## Sc4SiSe3 (I4/mmm), (101) surface, ending in ScSe over ScSi and, on the other side, ending in ScSe over ScSe and ScSi
r2SCAN results
mean surface energy: 0.88 J/m²
mean tensile surface stress averaged over directions: 1.1 N/m

## M-LiTa₃O₈, titanium substitutional on tantalum (TiTa), 8f site, fractional coordinates 0.24, 0.09, 0.75
r2SCAN with HSE06 band edges results
transition level above valence band (+3/+2): 0.76 eV
transition level below conduction band (+3/+2): 4.18 eV
transition level above valence band (+2/+1): 0.76 eV
transition level below conduction band (+2/+1): 4.18 eV
transition level above valence band (+1/-1): 1.16 eV
transition level below conduction band (+1/-1): 3.78 eV

## double perovskite Ba₂MgWO₆, potassium substitutional on barium (KBa)
r2SCAN with HSE06 band edges results
remark: further charges may be stable
emission width at 300 K (electron capture at charge 0): 0.66 eV

## Cu₂SiS₃ (Cmc2₁), fluorine substitutional on sulfur (FS), 4a site, fractional coordinates 0, 0.34, 0.84, growth limit where the defect forms most readily
r2SCAN with HSE06 band edges results
formation energy with Fermi level at valence band top (charge +1): 1.33 eV
formation energy with Fermi level at valence band top (charge 0): 2.09 eV
formation energy with Fermi level at valence band top (charge -1): 2.85 eV

## Ag₃BiO₃ (I4₁), silver vacancy (VAg), site 8b, x/a = 0.03, y/b = 0.59, z/c = 0.12
HSE06 results
remark: further charges may be stable
transition level above valence band (0/-1): 0.12 eV
transition level below conduction band (0/-1): 2.49 eV

## Ca₃SnTe₄ (P4/mmm), calcium vacancy (VCa), Wyck. 1a, frac. coords. 0 0 0
r2SCAN+rVV10 with HSE06 band edges results
transition level above valence band (0/-1): 0.00 eV
transition level below conduction band (0/-1): 0.97 eV
transition level above valence band (-1/-2): 0.00 eV
transition level below conduction band (-1/-2): 0.97 eV

## c-BN, vacancy–silicon defect pair (VB–SiB)
r2SCAN results
lowest energy found relative to the nearest pair (charge -2, 3.61 Å apart): 0.80 eV

## SrThBr₆ (Pmma), hydrogen in an interstitial position (Hᵢ)
r2SCAN+rVV10 with HSE06 band edges results
transition level above valence band (+1/-1): 2.23 eV
transition level below conduction band (+1/-1): 1.58 eV

## Sr₂YAg₅S₆ (C2/m), fluorine substitutional on sulfur (FS), 4i position, fractional coordinates 0.4, 0, 0.27
r2SCAN with HSE06 band edges results
transition level above valence band (+1/-1): 1.34 eV
transition level below conduction band (+1/-1): 0.95 eV

## Ba₃In₂O₆ (I4/mmm), V_{O} migration, ion charge: -2, path: the easiest
HSE06 on a learned potential's paths results
migration barrier: 0.49 eV

## (001)-oriented NpI₃ surface (Cmcm), I termination above NpI, I and I
r2SCAN+rVV10 results
outer atoms move out from slab middle (I): 0.07 Å

## HfZrO4 (Pc), Al on Zr's site next to La on Hf's site, an ordered alloy
r2SCAN results
remark: the host may rearrange around Al_Zr–La_Hf(0)
metastable transition level above valence band (0/-1): 0.83 eV